Calculated properties

gaseous ZrCl3(OAc), name: (acetato)trichlorozirconium
functional: binary-encounter-Bethe (BEB) theory on Hartree-Fock orbitals with an ωB97M-V threshold
remark: not checked against measurements; Hartree-Fock's electronic state may differ from DFT's
total electron-impact ionization cross section at 12 eV: 0.0747 Å²
total electron-impact ionization cross section at 15 eV: 1.42 Å²
total electron-impact ionization cross section at 20 eV: 5.48 Å²
total electron-impact ionization cross section at 30 eV: 11.5 Å²
total electron-impact ionization cross section at 50 eV: 16.9 Å²
total electron-impact ionization cross section at 70 eV: 18.3 Å²

gaseous HfMeF3, name: trifluoro(methyl)hafnium
functional: binary-encounter-Bethe (BEB) theory on Hartree-Fock orbitals with an ωB97M-V threshold
remark: not checked against measurements; Hartree-Fock's electronic state may differ from DFT's
total electron-impact ionization cross section at 12 eV: 0.104 Å²
total electron-impact ionization cross section at 15 eV: 0.429 Å²
total electron-impact ionization cross section at 20 eV: 1.73 Å²
total electron-impact ionization cross section at 30 eV: 4.58 Å²
total electron-impact ionization cross section at 50 eV: 7.37 Å²
total electron-impact ionization cross section at 70 eV: 8.46 Å²

gaseous ZnMe(OAc), name: (acetato)(methyl)zinc
functional: binary-encounter-Bethe (BEB) theory on Hartree-Fock orbitals with an ωB97M-V threshold
remark: not checked against measurements
total electron-impact ionization cross section at 12 eV: 0.205 Å²
total electron-impact ionization cross section at 15 eV: 0.935 Å²
total electron-impact ionization cross section at 20 eV: 3.20 Å²
total electron-impact ionization cross section at 30 eV: 7.04 Å²
total electron-impact ionization cross section at 50 eV: 10.7 Å²
total electron-impact ionization cross section at 70 eV: 11.9 Å²

gaseous Zr(NCO)(OMe)3, name: (isocyanato)trimethoxozirconium
functional: binary-encounter-Bethe (BEB) theory on Hartree-Fock orbitals with an ωB97M-V threshold
remark: not checked against measurements; Hartree-Fock's electronic state may differ from DFT's
total electron-impact ionization cross section at 12 eV: 0.378 Å²
total electron-impact ionization cross section at 15 eV: 1.89 Å²
total electron-impact ionization cross section at 20 eV: 5.43 Å²
total electron-impact ionization cross section at 30 eV: 11.9 Å²
total electron-impact ionization cross section at 50 eV: 18.0 Å²
total electron-impact ionization cross section at 70 eV: 20.0 Å²

gaseous Mg(CF3)2, name: bis(trifluoromethyl)magnesium
functional: binary-encounter-Bethe (BEB) theory on Hartree-Fock orbitals with an ωB97M-V threshold
remark: not checked against measurements
total electron-impact ionization cross section at 12 eV: 0.103 Å²
total electron-impact ionization cross section at 15 eV: 0.442 Å²
total electron-impact ionization cross section at 20 eV: 1.38 Å²
total electron-impact ionization cross section at 30 eV: 4.47 Å²
total electron-impact ionization cross section at 50 eV: 8.14 Å²
total electron-impact ionization cross section at 70 eV: 9.77 Å²

gaseous TiCl4(CO), name: carbonyltetrachlorotitanium
functional: binary-encounter-Bethe (BEB) theory on Hartree-Fock orbitals with an ωB97M-V threshold
remark: not checked against measurements; Hartree-Fock's electronic state may differ from DFT's
total electron-impact ionization cross section at 12 eV: 0.115 Å²
total electron-impact ionization cross section at 15 eV: 1.37 Å²
total electron-impact ionization cross section at 20 eV: 5.40 Å²
total electron-impact ionization cross section at 30 eV: 11.1 Å²
total electron-impact ionization cross section at 50 eV: 15.9 Å²
total electron-impact ionization cross section at 70 eV: 17.0 Å²

gaseous Mo(iPr)F5, name: pentafluoro(isopropyl)molybdenum
functional: binary-encounter-Bethe (BEB) theory on Hartree-Fock orbitals with an ωB97M-V threshold
remark: not checked against measurements; Hartree-Fock's electronic state may differ from DFT's
total electron-impact ionization cross section at 12 eV: 0.111 Å²
total electron-impact ionization cross section at 15 eV: 0.388 Å²
total electron-impact ionization cross section at 20 eV: 2.12 Å²
total electron-impact ionization cross section at 30 eV: 6.93 Å²
total electron-impact ionization cross section at 50 eV: 12.1 Å²
total electron-impact ionization cross section at 70 eV: 14.1 Å²

gaseous SnMe2Cl2, name: dichlorodimethyltin
functional: binary-encounter-Bethe (BEB) theory on Hartree-Fock orbitals with an ωB97M-V threshold
remark: not checked against measurements
total electron-impact ionization cross section at 12 eV: 0.204 Å²
total electron-impact ionization cross section at 15 eV: 1.85 Å²
total electron-impact ionization cross section at 20 eV: 5.58 Å²
total electron-impact ionization cross section at 30 eV: 10.7 Å²
total electron-impact ionization cross section at 50 eV: 14.7 Å²
total electron-impact ionization cross section at 70 eV: 15.4 Å²

gaseous ZrCl3(OSiH3), name: trichloro(siloxo)zirconium
functional: binary-encounter-Bethe (BEB) theory on Hartree-Fock orbitals with an ωB97M-V threshold
remark: not checked against measurements; Hartree-Fock's electronic state may differ from DFT's
total electron-impact ionization cross section at 12 eV: 0.0385 Å²
total electron-impact ionization cross section at 15 eV: 1.47 Å²
total electron-impact ionization cross section at 20 eV: 5.75 Å²
total electron-impact ionization cross section at 30 eV: 11.6 Å²
total electron-impact ionization cross section at 50 eV: 16.2 Å²
total electron-impact ionization cross section at 70 eV: 17.2 Å²

gaseous GaCl3(OMe2), name: trichloro(dimethyl ether)gallium
functional: binary-encounter-Bethe (BEB) theory on Hartree-Fock orbitals with an ωB97M-V threshold
remark: not checked against measurements
total electron-impact ionization cross section at 12 eV: 0.108 Å²
total electron-impact ionization cross section at 15 eV: 1.86 Å²
total electron-impact ionization cross section at 20 eV: 5.84 Å²
total electron-impact ionization cross section at 30 eV: 11.7 Å²
total electron-impact ionization cross section at 50 eV: 16.9 Å²
total electron-impact ionization cross section at 70 eV: 18.1 Å²

gaseous SiCl2(NH2)2, name: diaminodichlorosilane
functional: binary-encounter-Bethe (BEB) theory on Hartree-Fock orbitals with an ωB97M-V threshold
remark: not checked against measurements
total electron-impact ionization cross section at 12 eV: 0.207 Å²
total electron-impact ionization cross section at 15 eV: 1.54 Å²
total electron-impact ionization cross section at 20 eV: 4.52 Å²
total electron-impact ionization cross section at 30 eV: 8.94 Å²
total electron-impact ionization cross section at 50 eV: 12.7 Å²
total electron-impact ionization cross section at 70 eV: 13.5 Å²

gaseous B2(OH)4, name: tetrahydroxydiboron
functional: binary-encounter-Bethe (BEB) theory on Hartree-Fock orbitals with an ωB97M-V threshold
remark: not checked against measurements
total electron-impact ionization cross section at 12 eV: 0.0930 Å²
total electron-impact ionization cross section at 15 eV: 0.465 Å²
total electron-impact ionization cross section at 20 eV: 2.03 Å²
total electron-impact ionization cross section at 30 eV: 5.19 Å²
total electron-impact ionization cross section at 50 eV: 8.33 Å²
total electron-impact ionization cross section at 70 eV: 9.47 Å²

gaseous InF3(NHMe2), name: (dimethylamine)trifluoroindium
functional: binary-encounter-Bethe (BEB) theory on Hartree-Fock orbitals with an ωB97M-V threshold
remark: not checked against measurements
total electron-impact ionization cross section at 12 eV: 0.0208 Å²
total electron-impact ionization cross section at 15 eV: 0.235 Å²
total electron-impact ionization cross section at 20 eV: 2.11 Å²
total electron-impact ionization cross section at 30 eV: 6.14 Å²
total electron-impact ionization cross section at 50 eV: 10.7 Å²
total electron-impact ionization cross section at 70 eV: 12.5 Å²

gaseous BH2(tBu), name: (tert-butyl)borane
functional: binary-encounter-Bethe (BEB) theory on Hartree-Fock orbitals with an ωB97M-V threshold
remark: not checked against measurements
total electron-impact ionization cross section at 12 eV: 0.203 Å²
total electron-impact ionization cross section at 15 eV: 1.20 Å²
total electron-impact ionization cross section at 20 eV: 4.18 Å²
total electron-impact ionization cross section at 30 eV: 8.73 Å²
total electron-impact ionization cross section at 50 eV: 12.5 Å²
total electron-impact ionization cross section at 70 eV: 13.3 Å²

gaseous Sc(OH)3, name: trihydroxoscandium
functional: binary-encounter-Bethe (BEB) theory on Hartree-Fock orbitals with an ωB97M-V threshold
remark: not checked against measurements; Hartree-Fock's electronic state may differ from DFT's
total electron-impact ionization cross section at 12 eV: 0.0906 Å²
total electron-impact ionization cross section at 15 eV: 0.857 Å²
total electron-impact ionization cross section at 20 eV: 2.57 Å²
total electron-impact ionization cross section at 30 eV: 5.21 Å²
total electron-impact ionization cross section at 50 eV: 7.66 Å²
total electron-impact ionization cross section at 70 eV: 8.55 Å²

gaseous RhF2(NH2), name: amidodifluororhodium
functional: binary-encounter-Bethe (BEB) theory on Hartree-Fock orbitals with an ωB97M-V threshold
remark: not checked against measurements; Hartree-Fock's electronic state may differ from DFT's; a ground state's spin is unsure
total electron-impact ionization cross section at 12 eV: 0.0713 Å²
total electron-impact ionization cross section at 15 eV: 0.496 Å²
total electron-impact ionization cross section at 20 eV: 1.95 Å²
total electron-impact ionization cross section at 30 eV: 4.69 Å²
total electron-impact ionization cross section at 50 eV: 7.45 Å²
total electron-impact ionization cross section at 70 eV: 8.50 Å²

gaseous SiH3OO, name: silylperoxyl radical
functional: binary-encounter-Bethe (BEB) theory on Hartree-Fock orbitals with an ωB97M-V threshold
remark: not checked against measurements
total electron-impact ionization cross section at 12 eV: 0.0486 Å²
total electron-impact ionization cross section at 15 eV: 0.393 Å²
total electron-impact ionization cross section at 20 eV: 1.59 Å²
total electron-impact ionization cross section at 30 eV: 3.73 Å²
total electron-impact ionization cross section at 50 eV: 5.67 Å²
total electron-impact ionization cross section at 70 eV: 6.24 Å²

gaseous Hf(CF3)Cl3, name: trichloro(trifluoromethyl)hafnium
functional: binary-encounter-Bethe (BEB) theory on Hartree-Fock orbitals with an ωB97M-V threshold
remark: not checked against measurements; Hartree-Fock's electronic state may differ from DFT's
total electron-impact ionization cross section at 12 eV: 0.0400 Å²
total electron-impact ionization cross section at 15 eV: 0.726 Å²
total electron-impact ionization cross section at 20 eV: 3.93 Å²
total electron-impact ionization cross section at 30 eV: 9.06 Å²
total electron-impact ionization cross section at 50 eV: 13.9 Å²
total electron-impact ionization cross section at 70 eV: 15.4 Å²

gaseous B(OMe)3, name: trimethoxyborane
functional: binary-encounter-Bethe (BEB) theory on Hartree-Fock orbitals with an ωB97M-V threshold
remark: not checked against measurements
total electron-impact ionization cross section at 12 eV: 0.254 Å²
total electron-impact ionization cross section at 15 eV: 1.11 Å²
total electron-impact ionization cross section at 20 eV: 3.59 Å²
total electron-impact ionization cross section at 30 eV: 8.21 Å²
total electron-impact ionization cross section at 50 eV: 12.6 Å²
total electron-impact ionization cross section at 70 eV: 14.0 Å²

gaseous GeMe3(O2CH), name: (formato)trimethylgermane
functional: binary-encounter-Bethe (BEB) theory on Hartree-Fock orbitals with an ωB97M-V threshold
remark: not checked against measurements
total electron-impact ionization cross section at 12 eV: 0.250 Å²
total electron-impact ionization cross section at 15 eV: 1.27 Å²
total electron-impact ionization cross section at 20 eV: 4.60 Å²
total electron-impact ionization cross section at 30 eV: 9.94 Å²
total electron-impact ionization cross section at 50 eV: 14.7 Å²
total electron-impact ionization cross section at 70 eV: 15.9 Å²

gaseous TiF4(PH3), name: tetrafluoro(phosphine)titanium
functional: binary-encounter-Bethe (BEB) theory on Hartree-Fock orbitals with an ωB97M-V threshold
remark: not checked against measurements; Hartree-Fock's electronic state may differ from DFT's
total electron-impact ionization cross section at 12 eV: 0.0687 Å²
total electron-impact ionization cross section at 15 eV: 0.407 Å²
total electron-impact ionization cross section at 20 eV: 1.75 Å²
total electron-impact ionization cross section at 30 eV: 5.16 Å²
total electron-impact ionization cross section at 50 eV: 8.51 Å²
total electron-impact ionization cross section at 70 eV: 9.77 Å²

gaseous Al2Cl6, name: aluminium trichloride dimer
functional: binary-encounter-Bethe (BEB) theory on Hartree-Fock orbitals with an ωB97M-V threshold
remark: not checked against measurements
total electron-impact ionization cross section at 12 eV: 0.0351 Å²
total electron-impact ionization cross section at 15 eV: 1.63 Å²
total electron-impact ionization cross section at 20 eV: 6.97 Å²
total electron-impact ionization cross section at 30 eV: 14.4 Å²
total electron-impact ionization cross section at 50 eV: 20.3 Å²
total electron-impact ionization cross section at 70 eV: 21.5 Å²

gaseous SnH3Me, name: trihydrido(methyl)tin
functional: binary-encounter-Bethe (BEB) theory on Hartree-Fock orbitals with an ωB97M-V threshold
remark: not checked against measurements
total electron-impact ionization cross section at 12 eV: 0.206 Å²
total electron-impact ionization cross section at 15 eV: 1.39 Å²
total electron-impact ionization cross section at 20 eV: 3.54 Å²
total electron-impact ionization cross section at 30 eV: 6.30 Å²
total electron-impact ionization cross section at 50 eV: 8.07 Å²
total electron-impact ionization cross section at 70 eV: 8.17 Å²